Computed values

a single Mg adatom at an A step (with a square microfacet) of Os(0001)
functional: RPBE
ΔE(terrace → step foot): -0.896 eV